Computed values

[r²SCAN] a-In-Ga-O (cation ratio In:Ga = 3:1), In atom (bonded to 6 O; 3.92 Å from the defect) at an O vacancy holding one H (charge +1; as H on metal; the missing O was bonded to 1 In and 2 Ga; nearest metals Ga at 2.1 Å, In at 2.3 Å, Ga at 2.7 Å, Ga at 3.3 Å and In at 3.5 Å) (remark: such values missed their lab check, which had only other elements; a learned potential made the glass): ¹¹⁵In quadrupolar coupling constant C_Q = -185 MHz, asymmetry parameter η of the electric field gradient tensor = 0.80
[GGA-PBEsol] filled skutterudite Co4SnSb12, r²SCAN geometry: ballistic-limit conductance per cross-sectional area, current crossing the (001) plane = 0.258 ×10¹⁵ S/m², ballistic-limit conductance per cross-sectional area, current crossing the (110) plane = 0.279 ×10¹⁵ S/m², ballistic-limit conductance per cross-sectional area, current crossing the (111) plane = 0.288 ×10¹⁵ S/m²
[HSE] Al2O3 on Si(001) with an interfacial SiO2 layer, O atom (bonded to 1 Si at 1.65 Å and 2 Al at 1.79 to 2.00 Å; 0.1 Å into the amorphous Al2O3 from the SiO2/Al2O3 interface nearest the channel's upper face) in a stack (remark: one small model of the interface): ground-state IAO charge of O = -0.91 e
[r2SCAN+rVV10//rev-vdW-DF2] the reaction AlHCl2* → AlCl2* + H* on W(110) (remark: the same calculation in rev-vdW-DF2 missed its lab check; the top lies below the separated reactants or products): activation energy from the adsorbed reactant = 0.09 eV, transition-state energy referenced to the vapor-phase reactant = -3.29 eV
[rev-vdW-DF2//r2SCAN+rVV10] fluorinated β-Ga2O3(010), with 11.6 F per nm², reaction Ga(HCOO)3* → Ga vacancy + Ga(HCOO)3(g) at a top Ga atom (originally bonded to 3 F and 2 O), 1.37 nm² cell (remark: not checked against measurements; a state may be metastable; the surface is metastable, as it has a lower form): energy to desorb the etch product = 4.55 eV
[r2SCAN-D4//ωB97X-D3(BJ)] gas-phase dissociation TaCl4(OMe) → TaCl4 + OCH3 (remark: not checked against measurements): 0 K bond dissociation energy = 4.02 eV
[HSE] monoclinic (P21/c) ZrO2 with Y on 3.12% of the cation sites and V on 3.12% of the cation sites, stress-free, one quasi-random Zr30YVO64 cell: mean static dielectric constant at fixed strain = 20.5, smallest principal value of εr^S (static) = 16.6, middle principal static relative permittivity at fixed strain = 21.2, maximum principal value of the clamped static dielectric tensor (constant strain) = 23.9
[LC-ωPBE-D3(BJ)/SMD//B3LYP-D4] the aqueous cleavage of the Si-O bond of SiF2-O in the ring SiF2O(SiH2O)2 (a cluster model of strained SiO2) by HF2⁻, 3 further explicit waters, etchant at 1 mol/L, associative path (remark: this method missed its lab check; the change with temperature is unreliable): decadic logarithm of the Eyring–Polanyi rate per bond in s⁻¹ at 80 °C with etchant at 1 mol dm⁻³ = 7.7
[scalar-relativistic r2SCAN] pair of neutral Si and Ni atoms in vacuum, lowest-energy spin-unrestricted solution found: expectation value of the S² operator with the atoms 1.1 Å apart = 2.01, expectation value of the S² operator with the atoms 1.2 Å apart = 2.01, expectation value of the S² operator with the atoms 1.3 Å apart = 2.01, expectation value of the S² operator with the atoms 1.4 Å apart = 0.00, expectation value of the S² operator with the atoms 1.5 Å apart = 0.00, expectation value of the S² operator with the atoms 1.6 Å apart = 0.00
[HSE] H_i near the a-Al2O3/a-InGa3Zn2O8 interface, site in a-InGa3Zn2O8 at 0.6 Å from interface no. 1, bound to 1 O in the +1 state and to 1 Zn in the -1 state (remark: one site in one model; a metastable level; this method missed its lab check): (0/-1) charge transition level above the VBM of amorphous InGa3Zn2O8 = 1.62 eV, thermodynamic transition level (0/-1), energy below the conduction band minimum of amorphous InGa3Zn2O8 = 1.24 eV, (0/-1) charge transition level above the VBM of amorphous Al2O3 = 1.36 eV, thermodynamic transition level (0/-1), energy below the conduction band minimum of amorphous Al2O3 = 4.07 eV
[r²SCAN] non-crystalline In–Ga–Zn oxide with [In]:[Ga]:[Zn] = 2:3:1, O atom (bonded to 2 Ga and 2 Zn; 2.93 Å from the defect) at interstitial H (charge +1; as a hydroxyl; nearest metals Ga at 2.4 Å, Ga at 2.7 Å, In at 2.7 Å, Zn at 2.8 Å and Ga at 2.9 Å) (remark: not checked against measurements; a learned potential made the glass; without the cell's charged background, about 0.2 eV higher per unit of positive charge; with the core hole its sign may differ): O 1s BE shift (initial state only) vs. mean O BE of the defect-free film = 0.14 eV, initial-state oxygen 1s core-electron binding energy minus that of the same atom without the defect = 0.04 eV
[PBE0-D3(BJ)//ωB97X-D3(BJ)] pre-reactive complex of the abstraction Al(CH3)3 + CH3 → Al(CH2)(CH3)2 + CH4 in the gas phase, 2S+1 = 2 (remark: not checked against measurements): H_rel (298 K, separated reactants as zero) = -27.3 kJ mol⁻¹
[r2SCAN with semicore states] a-In-Ga-O (cation ratio In:Ga = 1:5), O atom (bonded to 3 Ga at 1.84 to 1.97 Å), quenched structure 2, no defects (remark: such values missed their lab check; a learned potential made the glass): C_Q(¹⁷O) = 5.12 MHz
[HSE] Pca21-phase HfO2 doped with 6.25% Gd and 6.25% Sc (cation-site basis) and containing 3.12% compensating O vacancies (O-site basis), relaxed lattice parameters and positions (zero stress), one Hf28Gd2Sc2O62 SQS, no configurational averaging: mean static dielectric constant at fixed strain = 21.0, static dielectric constant along the long a axis at fixed strain = 18.7, b-axis static k value at fixed strain = 21.4, εc at fixed strain (static, polar axis) = 23.0
[transition-state theory on r2SCAN+rVV10] Ru(0001) (clean surface), (cyclopentadienyl)tris(dimethylamido)hafnium adsorbed on a full inhibitor layer of butylamine (bound by BuNH2 → C4H10N* + ½ H2; 2.5 per nm²), less one molecule per cell,, slab cell with a surface area of 1.57 nm² (remark: not checked against measurements; with estimated vibrations): Arrhenius activation energy of molecular desorption at 250 °C = 2.09 eV, log10 A (s⁻¹), molecular desorption, 250 °C = 23.9, log10[k_des,mol (s⁻¹)] at 150 °C = -1.1, log10[k_des,mol (s⁻¹)] at 250 °C = 3.7, log10[k_des,mol (s⁻¹)] at 350 °C = 6.9
[HSE06 on r2SCAN geometries] a-In-Zn-O (cation ratio In:Zn = 5:1), Zn atom (neighbours O at 1.90, 2.00, 2.07 and 2.07 Å; nearest metal In at 2.87 Å; 2.81 Å from the defect) at interstitial H (charge 0; as H on metal; nearest metals Zn at 1.9 Å, Zn at 2.8 Å, Zn at 3.0 Å, In at 3.0 Å and In at 3.1 Å) (remark: a learned potential made the glass; this form is never the stable one in HSE06): l = 0 component of the spin population in the atom's PAW augmentation sphere = -0.002 electrons, atomic p spin population (PAW sphere) = -0.002 electrons, l = 2 spin population in the atom's PAW augmentation sphere = 0.000 electrons
[TASK] Ga dangling bond (backed by three N) with added OH near the interface of SiO2 on the polar faces of GaN, 0.7 Å from the SiO2/Ga-face GaN(0001) interface (interface 1), on the GaN side (remark: one site in one model; a metastable level in HSE06; a lower structure may be missing; the passivant also bonds to other atoms; the defect moves or rebonds away from this site; the same calculation in HSE06 missed its lab check): +1/0 CTL relative to the GaN VBM = 0.83 eV
[HSE06 ΔSCF on r2SCAN+rVV10 geometries] β-Si3N4 (0001) facet functionalized with NH2 at 6.0/nm² and NH at 6.0/nm², I atom (in HfI3; bonded to Hf; accepting an H bond from N; one of 3 alike) of the adsorbed product of the step N-H* + HfI4 → N-HfI3* + HI, at a coverage of 0.67/nm² (remark: its lab check passed, but had no case like this; the product may have lower forms): I 3d5/2 core-level binding energy (CLBE, from the surface's pre-adsorption vacuum level, aligned to one measured peak) = 622.42 eV
[HSE06 on r2SCAN geometries] amorphous InGaZnO4 of low density (5.53 g/cm³), H atom (neighbours Zn at 1.68 Å (which has 2 O), Ga at 1.73 Å (3 O); nearest O at 2.58 and 2.59 Å) at an O vacancy holding two H (charge +1; as two H on metals; the missing O was bonded to 1 Ga and 2 Zn; nearest metals Zn at 1.8 Å, Ga at 2.2 Å, Zn at 2.5 Å, Zn at 3.3 Å and Ga at 3.7 Å) (remark: a learned potential made the glass; the structure isn't a minimum in HSE06; this form is never the stable one in HSE06): l = 0 component of the spin population in the atom's PAW augmentation sphere = 0.075 electrons
[HSE] tetragonal P42/nmc phase of ZrO2 with Ga (3.12% of cation sites) and Sc (3.12% of cation sites), charge-balanced by vacancies on 1.56% of the O sublattice, relaxed lattice parameters and positions (zero stress), one Zr30GaScO63 SQS, no configurational averaging (remark: not checked against measurements): calculated energy band gap (counting any defect levels) = 5.66 eV
[HSE06-D3(BJ)//r2SCAN+rVV10] β-ZrF4(100), reaction Zr* + 4 F* + 4 HI(g) → Zr vacancy + ZrI4(g) + 4 HF(g) at a top Zr atom (originally bonded to 6 F), 1.54 nm² cell (remark: r2SCAN+rVV10 missed its lab check on which materials etch): ΔE_overall per atom removed = 3.84 eV
[PBE0-D3(BJ)/SMD//B3LYP-D4] wet-etch step in which aqueous HF2⁻ breaks the Y-O bond of the Y2O3 cluster model YCl2(H2O)-OY(OH)2(H2O), 3 extra explicit H2O, [etchant] = 1 M, incoming ligand coordinates to the metal first (remark: this method missed its lab check; includes the metal's uptake of water; the metal may hold too few waters; forms with a further bridge, which can be much lower, were left out): Gibbs free energy at 25 °C of the 3rd intermediate (bond uncleaved, newly coordinated non-aqua ligand on the metal) minus that of the isolated reactants = -110.3 kJ mol⁻¹, ΔG_TS4 relative to the sum of the isolated reactants (Y-O scission, T = 25 °C) = -97.9 kJ mol⁻¹, Gibbs free energy of the product complex relative to the separated reactants at 25 °C = -102.9 kJ mol⁻¹
[LC-ωPBE-D3(BJ)/SMD//B3LYP-D4 with no outer waters] formation of [MoOF3(HF)(H2O)] and H2O from [MoOF3(H2O)2] and HF in aqueous solution (remark: not checked against measurements, and ωB97M-V/SMD's mean absolute error on binding constants is 8.1 log units): common logarithm of the reaction equilibrium constant at 25 °C = -5.1
[HSE06-D3(BJ)//r2SCAN+rVV10] a-SiO2 slab with 4.1 surface OH per nm², WCl5 adsorbed on a full inhibitor layer of (dimethylamino)trimethylsilane (bound by SiMe3(NMe2) + H* → SiC3H9* + C2H7N; 2.8 per nm²), slab cell with a surface area of 1.45 nm² (remark: not checked against measurements; one patch of a glass that a learned potential made; the slab has a lower form): non-dissociative adsorption energy (negative if bound) = -0.72 eV